{"formula": "Nb1 Si4 Ta1 Ti2", "sg": "Pmmm, #47", "case": "neutral Ta-site vacancy, 32 atoms per supercell, pure elements as reference", "xc": "PET-OMAD-S (machine-learned potential)", "E_f [eV]": 1.69}
{"formula": "In1 O4 Sc1 Zn1", "sg": "R3m, #160", "case": "neutral Zn-on-In antisite, 28 atoms per supercell, pure elements as reference", "xc": "AM05", "remark": "doubtful: it includes the strain energy of another functional's geometry", "E_f [eV]": 2.52}
{"formula": "GaAlO3", "sg": "R-3", "case": "(0001) surface, 17.7 Å film", "xc": "GGA-PBEsol", "average distance from each atom to its closest neighbor [Å]": 1.868, "vertical distance between the film's topmost and bottommost nuclei [Å]": 15.73, "smallest interatomic separation [Å]": 1.775}
{"formula": "SnO (tin monoxide)", "sg": "Pmn2₁, #31", "case": "ultrathin sheet, 4-layer-thick film", "experiment": "SnO (P4/nmm): electron affinity 3.8 eV (printed film about 4 nm thick, UPS)", "xc": "r²SCAN+rVV10", "E_vac − E_CBM [eV]": 3.31}
{"formula": "NbWS4", "sg": "P-6m2", "case": "neutral Nb vacancy, 24-atom cell, from the pure elements", "xc": "vdW-DF-C09", "remark": "doubtful: it includes the strain energy of another functional's geometry", "E_f [eV]": 5.63}
{"formula": "S1 Sb4 Se3 Te2", "sg": "Pm, #6", "xc": "PET-MAD-S 1.6+D3(BJ) (machine-learned potential)", "V/N [Å^3/atom]": 28.4}
{"formula": "TaNbFe4Al2", "sg": "R-3m", "xc": "GGA-PBE", "compression modulus [GPa]": 217}
{"formula": "zincblende copper(I) bromide", "case": "(110) surface, 10.1 Å thick film", "xc": "GGA-PBE", "average distance from each atom to its closest neighbor [Å]": 2.423, "vertical distance between the film's topmost and bottommost nuclei [Å]": 8.466, "smallest interatomic separation [Å]": 2.387}
{"formula": "cubic BAs", "sg": "F-43m", "case": "(110) surface, 6.8 Å film", "xc": "GGA-PBE", "E_vac − E_CBM [eV]": 4.57}
{"formula": "As1 Co3 Mn3 Sb2", "sg": "P6̄2m, #189", "xc": "MACE-MPA-0 (machine-learned potential)", "polycrystalline shear modulus in the Voigt-Reuss-Hill approximation [GPa]": 43.96, "VRH Young's modulus [GPa]": 116.5, "elastic stiffness coefficient c11 [GPa]": 168.9, "elastic stiffness coefficient c12 [GPa]": 85.36, "elastic stiffness coefficient c13 [GPa]": 81.03, "elastic stiffness coefficient c33 [GPa]": 165.3}
{"formula": "C1 Si3", "sg": "Imm2, #44", "case": "(110) surface, 9.7 Å thick film", "xc": "DFT-LDA", "work function [eV]": 4.65}
{"formula": "CuPt-ordered Ga₀.₅Al₀.₅As", "case": "(112̄0) surface, 4.0 Å thick film", "xc": "MACE-MPA-0 (machine-learned potential)", "E_surf [J m-2]": 0.59}
{"formula": "bcc chromium", "case": "(111) surface, 7.3 Å thick film", "xc": "WC", "near-Fermi-level density of states (DOS, window half-width ≈ 0.2 eV) [states/eV per atom]": 0.964}
{"formula": "ordered Sn₀.₅Si₀.₅O₂", "sg": "P2₁/c, #14", "xc": "GGA-PBE", "E_f [eV atom⁻¹]": -1.91}
{"formula": "Hf2 Mg1 O5", "sg": "Cmcm, #63", "case": "(001) surface, 10.4 Å thick film", "xc": "GGA-PBEsol", "E_vac − E_CBM [eV]": 1.80}
{"formula": "Ge1 Si2", "sg": "P1, #1", "case": "Sn dopant on a Si site (site 2 of 8), on 1 of 16 sublattice sites", "xc": "PET-OMat-S (machine-learned potential)", "ΔE_sub [eV]": 0.50}
{"formula": "CaMoO₄ (calcium molybdate)", "sg": "I4₁/a, #88", "case": "(001) surface, 8.3 Å thick film", "xc": "HSE06 hybrid DFT", "E_vac − E_CBM [eV]": 3.60}
{"formula": "oP10-chromium tetraboride", "case": "(010) surface, 10.9 Å thick film", "xc": "DFT-LDA", "remark": "doubtful: it includes the strain energy of another functional's geometry", "E_surf [J m-2]": 4.70}
{"formula": "Ge1 N2 O1 Si1", "sg": "Cc, #9", "case": "(010) surface, 8.5 Å thick film", "xc": "DFT-LDA", "ionization potential (IP) [eV]": 6.69}
{"formula": "Co2 Fe1 Pt1", "sg": "Pmmm, #47", "xc": "MACE-MPA-0 (machine-learned potential)", "E_f [eV atom⁻¹]": -0.04}
{"formula": "YAgSi", "sg": "P-62m", "case": "(10-10) surface, 6.0 Å film", "xc": "GGA-PBEsol", "work function [eV]": 3.13}
{"formula": "S2 Se1 Zn3", "sg": "R3m, #160", "case": "(112̄0) surface, 7.7 Å thick film", "xc": "DFT-LDA", "E_vac − E_CBM [eV]": 3.42}
{"formula": "ferroelectric SnPS₃", "case": "neutral Sn-site vacancy (9-fold site), 40 atoms per supercell, pure elements as reference", "xc": "LAK", "remark": "doubtful: it includes the strain energy of another functional's geometry", "E_f [eV]": 2.58}
{"formula": "Cd1 Mg3 S6 Zn2", "sg": "C2, #5", "xc": "GGA-PBEsol", "vL (polycrystal) [km/s]": 5.385, "transverse wave speed cT in a polycrystalline solid [km/s]": 2.592, "elastic Debye temperature θD [K]": 310.9}
{"formula": "LiInTe₂ (lithium indium telluride)", "sg": "P3m1, #156", "case": "(112̄0) surface, 6.8 Å thick film", "experiment": "bulk LiInTe2 (chalcopyrite, I-42d): band gap 1.46 eV", "xc": "HSE06+D3(BJ)", "calculated energy band gap [eV]": 2.02}
{"formula": "AlB2-type TiB2", "sg": "P6/mmm", "case": "neutral C interstitial, 24-atom cell", "xc": "rSCAN", "near-Fermi-level density of states (DOS, window half-width ≈ 0.4 eV) [states/eV per atom]": 0.175}
{"formula": "S2 Se2 Sn1 Zr1", "sg": "P2/m, #10", "xc": "PBE+D3(BJ)", "remark": "doubtful", "near-Fermi-level density of states (DOS, window half-width ≈ 0.2 eV) [states/eV per atom]": 0.157}
{"formula": "Al1 B1 N2", "case": "(112̄0)-oriented film, ≈7-Å-thick layer with the outermost Al substituted by Ga, indices in the ordered crystal's lattice basis", "xc": "GGA-PBEsol", "ionization potential (IP) [eV]": 5.21}
{"formula": "Ag1 Au1 S1", "sg": "Cmcm, #63", "case": "(100) surface, 6.7 Å thick film", "xc": "GGA-PBEsol", "E_vac − E_CBM [eV]": 4.44}
{"formula": "NiAs-type titanium monosulfide", "case": "neutral interstitial S, supercell size: 36 atoms, chemical potential limit: S-rich", "xc": "GGA-PBEsol", "E_f [eV]": 3.68}
{"formula": "Pt3SSe5", "sg": "P31m", "case": "sheet, 1 layer", "xc": "HSE06 hybrid DFT", "calculated direct band gap [eV]": 2.233}
{"formula": "Ti3IrSi4", "sg": "Pmc21", "case": "neutral Ti vacancy (site 3 of 3), 32-atom cell, from the pure elements", "xc": "SevenNet-l3i5 (machine-learned potential)", "E_f [eV]": 2.29}